{"formula": "amorphous 2:3:1 indium-gallium-zinc oxide", "case": "O atom (bonded to 1 In and 2 Ga; 1.73 Å from the defect) at an O vacancy holding two H (charge +2; as one H on metal and a hydroxyl; the missing O was bonded to 1 In and 2 Ga; nearest metals Ga at 1.8 Å, In at 2.2 Å, Ga at 2.5 Å, Ga at 3.4 Å and Ga at 3.8 Å)", "xc": "LAK on r2SCAN geometries", "remark": "such values missed their lab check; a learned potential made the glass", "quadrupole coupling C_Q of ¹⁷O [MHz]": -3.29}